Computed values

According to r2SCAN meta-GGA, an O atom (bonded to 3 In and 1 Ga; 3.82 Å from the defect) at an O vacancy (charge +2; the missing O was bonded to 3 In and 1 Zn; nearest metals In at 2.4 Å, In at 2.4 Å, In at 2.5 Å, Zn at 2.5 Å and Zn at 3.2 Å) in amorphous 4:1:1 indium-gallium-zinc oxide (remark: such values missed their lab check; a learned potential made the glass) has a quadrupole coupling C_Q of ¹⁷O of 2.24 MHz and a field-gradient asymmetry η of 0.20.
At the LAK on r2SCAN geometries level, an O atom (bonded to 2 In and 1 Zn; 2.73 Å from the defect) at interstitial H (charge -1; as H on metal; nearest metals Zn at 1.6 Å, Zn at 2.6 Å, Ga at 2.7 Å, Zn at 3.1 Å and In at 3.1 Å) in underdense amorphous InGaZnO4 of density 5.24 g/cm³ (remark: such values missed their lab check; a learned potential made the glass; usually not the lowest form at this charge) shows a quadrupole coupling C_Q of ¹⁷O of 5.13 MHz.
According to LAK on r2SCAN geometries, an O atom (bonded to 2 In and 1 Ga at 1.93 to 2.07 Å) in amorphous 2:1:1 indium-gallium-zinc oxide (defect-free, quenched sample 1) (remark: such values missed their lab check; a learned potential made the glass) has a quadrupole coupling C_Q of ¹⁷O of 4.55 MHz.
According to LAK on r2SCAN geometries, an O atom (bonded to 1 In, 1 Ga and 2 Zn; 3.20 Å from the defect) at an O vacancy holding one H (charge -1; as H on metal; the missing O was bonded to 1 In, 1 Ga and 1 Zn; nearest metals Ga at 2.1 Å, Zn at 2.3 Å, Zn at 3.1 Å, In at 3.4 Å and Zn at 3.5 Å) in amorphous In-Ga-Zn oxide (In:Ga:Zn = 1:3:6) (remark: such values missed their lab check; a learned potential made the glass; it may ionize in a larger cell; metals trap two of the electrons, and in HSE06 such forms are almost never as stable as charge +1) has a quadrupole coupling C_Q of ¹⁷O of 4.08 MHz.
According to LAK on r2SCAN geometries, an O atom (bonded to 2 In and 1 Ga; 3.25 Å from the defect) at interstitial H (charge +1; as a hydroxyl; nearest metals Zn at 2.4 Å, In at 2.5 Å, Ga at 2.6 Å, Ga at 2.9 Å and In at 2.9 Å) in amorphous 3:1:2 indium-gallium-zinc oxide (remark: such values missed their lab check; a learned potential made the glass; includes a lasting rearrangement of the glass) has a quadrupole coupling C_Q of ¹⁷O of 4.53 MHz.
According to LAK on r2SCAN geometries, an O atom (bonded to 2 In and 2 Zn; 3.26 Å from the defect) at an O vacancy (charge +2; the missing O was bonded to 1 In and 3 Zn; nearest metals Zn at 2.0 Å, Zn at 2.3 Å, In at 2.6 Å, Zn at 2.7 Å and Zn at 3.3 Å) in amorphous In-Zn-O with In:Zn = 1:3 (remark: such values missed their lab check; a learned potential made the glass; the sign means little, as η is near 1) has a quadrupole coupling C_Q of ¹⁷O of -3.45 MHz.
At the r2SCAN meta-GGA level, an O atom (neighbours Ga at 1.81 Å (which has 4 O), In at 2.06 Å (5 O), In at 2.37 Å (6 O); 2.35 Å from the defect) at interstitial H (charge -1; as H on metal; nearest metals In at 1.8 Å, In at 2.0 Å, Ga at 2.8 Å, In at 3.0 Å and Ga at 3.1 Å) in amorphous In-Ga-O with In:Ga = 3:1 (remark: such values missed their lab check; a learned potential made the glass; usually not the lowest form at this charge) shows a quadrupole coupling C_Q of ¹⁷O of 4.85 MHz and a field-gradient asymmetry η of 0.72.
According to r2SCAN meta-GGA, an O atom (bonded to 2 Ga and 1 Zn; 3.15 Å from the defect) at an O vacancy holding one H (charge +1; as H on metal; the missing O was bonded to 3 Ga; nearest metals Ga at 1.7 Å, Ga at 2.0 Å, Ga at 2.2 Å, Ga at 3.5 Å and Ga at 3.5 Å) in amorphous 1:3:2 indium-gallium-zinc oxide (remark: such values missed their lab check; a learned potential made the glass) has a quadrupole coupling C_Q of ¹⁷O of 5.53 MHz and a field-gradient asymmetry η of 0.30.
According to LAK on r2SCAN geometries, an O atom (bonded to 4 Zn; to 1 In and 4 Zn without the defect; 2.95 Å from the defect) at interstitial H (charge -1; as a hydroxyl; nearest metals Zn at 2.3 Å, Zn at 2.4 Å, Zn at 2.4 Å, Zn at 2.5 Å and In at 2.8 Å) in amorphous In-Zn-O with In:Zn = 1:5 (remark: such values missed their lab check; a learned potential made the glass; it may ionize in a larger cell; metals trap two of the electrons, and in HSE06 such forms are almost never as stable as charge +1) has a quadrupole coupling C_Q of ¹⁷O of -1.20 MHz.
At the HSE06 on r2SCAN geometries level, an O atom (bonded to 4 In; 3.00 Å from the defect) at an O vacancy holding one H (charge +1; as H on metal; the missing O was bonded to 3 In; nearest metals In at 2.1 Å, In at 2.2 Å, In at 2.3 Å, In at 3.5 Å and In at 3.8 Å) in amorphous In-Ga-Zn oxide (In:Ga:Zn = 10:1:1) (remark: such values missed their lab check; a learned potential made the glass) shows a quadrupole coupling C_Q of ¹⁷O of 2.00 MHz.
According to HSE06 on r2SCAN geometries, an O atom (neighbours Ga at 1.83 Å (which has 4 O), In at 2.03 Å (5 O), In at 2.26 Å (5 O); 2.41 Å from the defect) at interstitial H (charge -1; as H on metal; nearest metals Ga at 1.8 Å, In at 1.9 Å, Ga at 2.8 Å, In at 3.1 Å and In at 3.3 Å) in amorphous 2:2:1 indium-gallium-zinc oxide (remark: such values missed their lab check; a learned potential made the glass; usually not the lowest form at this charge) has a quadrupole coupling C_Q of ¹⁷O of 4.77 MHz and a field-gradient asymmetry η of 0.61.
At the HSE06 on r2SCAN geometries level, an O atom (bonded to 1 In, 1 Ga and 1 Zn; 3.62 Å from the defect) at interstitial H (charge -1; as a hydroxyl; nearest metals Ga at 2.4 Å, In at 2.6 Å, Zn at 2.9 Å, Ga at 3.1 Å and Ga at 3.3 Å) in amorphous 1:1:2 indium-gallium-zinc oxide (remark: such values missed their lab check; a learned potential made the glass; metals trap two of the electrons, and in HSE06 such forms are almost never as stable as charge +1; includes a lasting rearrangement of the glass) shows a quadrupole coupling C_Q of ¹⁷O of 4.41 MHz.
At the r2SCAN meta-GGA level, an O atom (bonded to 3 In and 1 Zn at 2.06 to 2.27 Å) in amorphous 5:1:6 indium-gallium-zinc oxide (defect-free, quenched sample 1) (remark: such values missed their lab check; a learned potential made the glass) shows a quadrupole coupling C_Q of ¹⁷O of -1.05 MHz and a field-gradient asymmetry η of 0.44.
At the HSE06 on r2SCAN geometries level, an O atom (bonded to 3 In and 1 Ga at 2.05 to 2.24 Å) in amorphous In-Ga-O with In:Ga = 2:1 (defect-free, quenched sample 1) (remark: such values missed their lab check; a learned potential made the glass) shows a quadrupole coupling C_Q of ¹⁷O of -2.17 MHz.
According to HSE06 on r2SCAN geometries, an O atom (bonded to 2 In and 2 Zn; 2.92 Å from the defect) at an O vacancy holding one H (charge +1; as H on metal; the missing O was bonded to 3 In and 1 Zn; nearest metals In at 2.1 Å, In at 2.3 Å, Zn at 2.4 Å, In at 2.7 Å and Zn at 3.1 Å) in amorphous 4:2:3 indium-gallium-zinc oxide (remark: such values missed their lab check; a learned potential made the glass) has a quadrupole coupling C_Q of ¹⁷O of -3.66 MHz.
At the HSE06 on r2SCAN geometries level, an O atom (bonded to 2 In, 1 Ga and 1 Zn; 3.51 Å from the defect) at interstitial H (charge +1; as a hydroxyl; nearest metals Ga at 2.6 Å, Zn at 2.6 Å, Ga at 2.6 Å, Ga at 2.9 Å and Ga at 3.3 Å) in amorphous 2:3:1 indium-gallium-zinc oxide (remark: such values missed their lab check; a learned potential made the glass) shows a quadrupole coupling C_Q of ¹⁷O of -2.70 MHz.
According to LAK on r2SCAN geometries, an O atom (bonded to 4 In at 2.17 to 2.37 Å) in amorphous In-Zn oxide (In:Zn = 1:2) (defect-free, quenched sample 2) (remark: such values missed their lab check; a learned potential made the glass) has a quadrupole coupling C_Q of ¹⁷O of 4.23 MHz.
At the HSE06 on r2SCAN geometries level, an O atom (bonded to 2 In and 2 Zn at 1.93 to 2.37 Å) in amorphous In-Zn-O with In:Zn = 1:1 (defect-free, quenched sample 3) (remark: such values missed their lab check; a learned potential made the glass) shows a quadrupole coupling C_Q of ¹⁷O of -1.77 MHz.
At the r2SCAN meta-GGA level, an O atom (bonded to 1 In, 1 Ga and 1 Zn; 3.72 Å from the defect) at an O vacancy (charge 0; the missing O was bonded to 2 In and 2 Zn; nearest metals In at 1.7 Å, Zn at 2.1 Å, In at 2.2 Å, Zn at 2.6 Å and Ga at 3.2 Å) in amorphous 3:1:1 indium-gallium-zinc oxide (remark: such values missed their lab check; a learned potential made the glass) shows a quadrupole coupling C_Q of ¹⁷O of -2.72 MHz and a field-gradient asymmetry η of 0.64.
According to HSE06 on r2SCAN geometries, an O atom (bonded to 3 Ga; 2.75 Å from the defect) at an O vacancy (charge +2; the missing O was bonded to 3 Ga; nearest metals Ga at 2.2 Å, Ga at 2.4 Å, Ga at 2.7 Å, Ga at 3.4 Å and Ga at 3.5 Å) in glassy Ga2O3 (remark: such values missed their lab check; a learned potential made the glass) has a quadrupole coupling C_Q of ¹⁷O of 5.23 MHz.
According to LAK on r2SCAN geometries, an O atom (bonded to 3 In and 1 Ga; to 2 In and 1 Ga without the defect; 3.76 Å from the defect) at interstitial H (charge -1; as H on metal; nearest metals Ga at 1.8 Å, In at 2.0 Å, In at 2.7 Å, In at 3.1 Å and In at 3.4 Å) in amorphous In-Ga oxide (In:Ga = 1:1) (remark: such values missed their lab check; a learned potential made the glass; usually not the lowest form at this charge; includes a lasting rearrangement of the glass; the sign means little, as η is near 1) has a quadrupole coupling C_Q of ¹⁷O of -2.77 MHz.
According to HSE06 on r2SCAN geometries, an O atom (bonded to 3 Ga; 3.18 Å from the defect) at an O vacancy holding one H (charge +1; as H on metal; the missing O was bonded to 2 Ga and 1 Zn; nearest metals Ga at 1.7 Å, Zn at 2.9 Å, Ga at 3.0 Å, Zn at 3.4 Å and Zn at 3.4 Å) in amorphous Ga-Zn-O with Ga:Zn = 1:2 (remark: such values missed their lab check; a learned potential made the glass) has a quadrupole coupling C_Q of ¹⁷O of 4.60 MHz.
According to r2SCAN meta-GGA, an O atom (bonded to 3 In; 1.54 Å from the defect) at interstitial H (charge +1; as a hydroxyl; nearest metals Zn at 2.3 Å, In at 2.6 Å, In at 2.7 Å, In at 2.8 Å and In at 2.8 Å) in amorphous In-Zn oxide (In:Zn = 2:1) (remark: such values missed their lab check; a learned potential made the glass; the sign means little, as η is near 1) has a quadrupole coupling C_Q of ¹⁷O of -2.85 MHz and a field-gradient asymmetry η of 0.97.
According to LAK on r2SCAN geometries, an O atom (bonded to 3 In and 1 Zn at 2.08 to 2.35 Å) in amorphous 5:1:3 indium-gallium-zinc oxide (defect-free, quenched sample 2) (remark: such values missed their lab check; a learned potential made the glass; the sign means little, as η is near 1) has a quadrupole coupling C_Q of ¹⁷O of -2.41 MHz.